Simulation summary

r2SCAN+rVV10 run on a free-standing (-111) film of 6 cation layers cut from monoclinic (P21/c) HfO2, bare, doped with 1 Al for Hf and 1 F for O per 44 Å² cell, dopants in the outermost cation layer (remark: not checked against measurements) finished: mean Al ECoN = 4.9, average bond length d_avg at the Al site = 1.875 Å, mean net atomic charge of Al from Bader analysis = 2.50 e, mean number of cations bound to F = 2, average bond length d_avg at the F site = 2.210 Å, mean net atomic charge of F from Bader analysis = -0.79 e